{"compound": "orthorhombic Al2GeMgN4", "space_group": "Pmn21, no. 31", "system": "temperature: 300, bands: hse06, carriers: holes, doping: 19", "method": "AMSET without the carriers' screening of phonons (r2SCAN's bands fitted to HSE06's, with spin-orbit coupling)", "S (AMSET, p = 10¹⁹ cm⁻³, T = 300 K) [μV/K]": 332, "AMSET-calculated p-type power factor maximized over carrier concentration at room temperature [μW/(cm K²)]": 5.8, "p-type PF_max (AMSET, best axis, 300 K) [μW/(cm K²)]": 11.9, "p-type power factor anisotropy at room temperature (AMSET, best-axis peak over worst-axis value at the same doping)": 4.6, "ZT_max (p-type, T = 300 K, κph assumed)": 0.16}